r2SCAN meta-GGA predicts that La6RuIr2Au (R3, rhombohedral) has a field gradient Vzz (Au) of -12.2 ×10²¹ V/m² and a field gradient's asymmetry (Au) of 0.00.
r2SCAN meta-GGA gives AuIrF6 (P-1, triclinic) a field gradient Vzz (Au) of -17.3 ×10²¹ V/m², a field gradient's asymmetry (Au) of 0.42, a quadrupole coupling size (Au) of 229 MHz, a highest NQR line (Au) of 118 MHz, a field gradient Vzz (Ir) of -27.3 ×10²¹ V/m² and a field gradient's asymmetry (Ir) of 0.82.
r2SCAN meta-GGA gives TaRuPt2 (P4/mmm, tetragonal) a field gradient Vzz (Ta) of 1.69 ×10²¹ V/m², a quadrupole coupling size (Ta) of 130 MHz and a highest NQR line (Ta) of 27.8 MHz.
r2SCAN meta-GGA gives Ir3Ge7 (Im-3m, cubic) a field gradient Vzz (Ir) of -4.55 ×10²¹ V/m², a field gradient's asymmetry (Ir) of 0.00, a quadrupole coupling size (Ir) of 89.8 MHz and a highest NQR line (Ir) of 44.9 MHz.
r2SCAN+U+rVV10 gives HgFeBr4 (P-42c, tetragonal) a field gradient Vzz (Hg) of -0.99 ×10²¹ V/m², a field gradient's asymmetry (Hg) of 0.00, a quadrupole coupling size (Hg) of 9.24 MHz and a highest NQR line (Hg) of 4.62 MHz.
r2SCAN+rVV10 gives HgCdI4 (P-4m2) a field gradient Vzz (Hg) of -3.51 ×10²¹ V/m², a field gradient's asymmetry (Hg) of 0.00, a quadrupole coupling size (Hg) of 32.9 MHz and a highest NQR line (Hg) of 16.4 MHz.
r2SCAN meta-GGA gives LaIrGe (Pnma, orthorhombic) a field gradient Vzz (Ir) of 26.4 ×10²¹ V/m² and a field gradient's asymmetry (Ir) of 0.08.
r2SCAN meta-GGA gives MgZr3NiIr2Al2 (Amm2, orthorhombic) a field gradient Vzz (Ir) of 37.8 ×10²¹ V/m², a field gradient's asymmetry (Ir) of 0.26, a quadrupole coupling size (Ir) of 745 MHz and a highest NQR line (Ir) of 377 MHz.
r2SCAN meta-GGA gives Mn3Pt (I4/mmm) a field gradient Vzz (Pt) of -9.97 ×10²¹ V/m² and a field gradient's asymmetry (Pt) of 0.26.
r2SCAN meta-GGA predicts that MnNiIrGa (I-4m2, tetragonal) has a field gradient Vzz (Ir) of 10.8 ×10²¹ V/m², a field gradient's asymmetry (Ir) of 0.00, a quadrupole coupling size (Ir) of 213 MHz and a highest NQR line (Ir) of 107 MHz.
r2SCAN meta-GGA gives CaScPt2Ga2 (P-3m1, trigonal) a field gradient Vzz (Pt) of 30.5 ×10²¹ V/m² and a field gradient's asymmetry (Pt) of 0.00.
r2SCAN meta-GGA gives WPd2Pt (P4mm, tetragonal) a field gradient Vzz (W) of 4.79 ×10²¹ V/m², a field gradient Vzz (Pt) of -2.13 ×10²¹ V/m² and a field gradient's asymmetry (Pt) of 0.00.
r2SCAN meta-GGA gives Ca2MgIrO6 (C2/m) a field gradient Vzz (Ir) of 2.18 ×10²¹ V/m², a field gradient's asymmetry (Ir) of 0.96, a quadrupole coupling size (Ir) of 43.0 MHz and a highest NQR line (Ir) of 24.6 MHz.
r2SCAN meta-GGA predicts that VNi5Pt2 (Pbam, orthorhombic) has a field gradient Vzz (Pt) of -5.10 ×10²¹ V/m² and a field gradient's asymmetry (Pt) of 0.30.
r2SCAN+rVV10 gives Rb4HgP2S8 (P-1, triclinic) a field gradient Vzz (Hg) of -70.0 ×10²¹ V/m², a field gradient's asymmetry (Hg) of 0.24, a quadrupole coupling size (Hg) of 655 MHz and a highest NQR line (Hg) of 331 MHz.
r2SCAN meta-GGA predicts that Pt2AuZn5 (I4/mmm) has a field gradient Vzz (Pt) of -3.29 ×10²¹ V/m², a field gradient's asymmetry (Pt) of 0.00, a field gradient Vzz (Au) of -10.5 ×10²¹ V/m², a field gradient's asymmetry (Au) of 0.00, a quadrupole coupling size (Au) of 139 MHz and a highest NQR line (Au) of 69.4 MHz.
r2SCAN meta-GGA predicts that U(BH4)3 (Fm-3c) has a field gradient Vzz (U) of 0.00 ×10²¹ V/m².
r2SCAN meta-GGA gives Y2Ir3PtSi4 (P-4m2, tetragonal) a field gradient Vzz (Pt) of 1.93 ×10²¹ V/m² and a field gradient's asymmetry (Pt) of 0.00.
r2SCAN meta-GGA predicts that CeCu2Zn3 (P6/mmm) has a field gradient Vzz (Cu) of -2.73 ×10²¹ V/m², a field gradient's asymmetry (Cu) of 0.05, a quadrupole coupling size (Cu) of 14.5 MHz, a highest NQR line (Cu) of 7.26 MHz, a field gradient Vzz (Zn) of -3.35 ×10²¹ V/m² and a field gradient's asymmetry (Zn) of 0.31.
r2SCAN meta-GGA predicts that TiPd2Pt (Cmcm, orthorhombic) has a field gradient Vzz (Pt) of 14.2 ×10²¹ V/m² and a field gradient's asymmetry (Pt) of 0.04.
r2SCAN meta-GGA gives Cu6Au2Zn (C2/m, monoclinic) a field gradient Vzz (Au) of -17.4 ×10²¹ V/m², a field gradient's asymmetry (Au) of 0.33, a quadrupole coupling size (Au) of 230 MHz and a highest NQR line (Au) of 117 MHz.
r2SCAN meta-GGA gives IrPd3Al4 (R3, rhombohedral) a field gradient Vzz (Ir) of 0.10 ×10²¹ V/m², a field gradient's asymmetry (Ir) of 0.00, a quadrupole coupling size (Ir) of 1.91 MHz and a highest NQR line (Ir) of 0.955 MHz.
r2SCAN meta-GGA predicts that YPtGeSi (Cmcm, orthorhombic) has a field gradient Vzz (Pt) of -1.17 ×10²¹ V/m² and a field gradient's asymmetry (Pt) of 0.35.
r2SCAN+U gives K2NaNiF6 (I4/mmm) a field gradient Vzz (K) of 0.65 ×10²¹ V/m², a quadrupole coupling size (K) of 0.941 MHz, a highest NQR line (K) of 0.471 MHz and a field gradient Vzz (Na) of -0.73 ×10²¹ V/m².
r2SCAN meta-GGA predicts that Y2Cu3Au (Fmmm) has a field gradient Vzz (Au) of 32.9 ×10²¹ V/m², a field gradient's asymmetry (Au) of 0.05, a quadrupole coupling size (Au) of 436 MHz and a highest NQR line (Au) of 218 MHz.
r2SCAN+rVV10 gives HgIn2ZrBr6 (R3, rhombohedral) a field gradient Vzz (Hg) of -4.03 ×10²¹ V/m², a field gradient's asymmetry (Hg) of 0.00, a quadrupole coupling size (Hg) of 37.7 MHz and a highest NQR line (Hg) of 18.9 MHz.
r2SCAN+rVV10 gives HgBHS (R3m, rhombohedral) a field gradient Vzz (Hg) of 29.2 ×10²¹ V/m², a field gradient's asymmetry (Hg) of 0.00, a quadrupole coupling size (Hg) of 273 MHz and a highest NQR line (Hg) of 137 MHz.
r2SCAN+rVV10 gives FrAuNpSe3 (Cmcm) a field gradient Vzz (Au) of -9.46 ×10²¹ V/m², a field gradient's asymmetry (Au) of 0.05, a quadrupole coupling size (Au) of 125 MHz and a highest NQR line (Au) of 62.6 MHz.
r2SCAN+rVV10 gives Pt3Te8 (R-3, rhombohedral) a field gradient Vzz (Pt) of -5.18 ×10²¹ V/m² and a field gradient's asymmetry (Pt) of 0.74.
r2SCAN meta-GGA predicts that Ni2IrCu2Zn2 (C2/m, monoclinic) has a field gradient Vzz (Ir) of -9.38 ×10²¹ V/m² and a field gradient's asymmetry (Ir) of 0.12.
r2SCAN meta-GGA predicts that Y3Mg3Rh2Ir (P-62m, hexagonal) has a field gradient Vzz (Ir) of 3.74 ×10²¹ V/m², a field gradient's asymmetry (Ir) of 0.00, a quadrupole coupling size (Ir) of 73.9 MHz and a highest NQR line (Ir) of 36.9 MHz.
r2SCAN meta-GGA gives Y2Au2Pb (P4_2/mnm, tetragonal) a field gradient Vzz (Au) of 11.0 ×10²¹ V/m², a field gradient's asymmetry (Au) of 0.79, a quadrupole coupling size (Au) of 146 MHz and a highest NQR line (Au) of 79.9 MHz.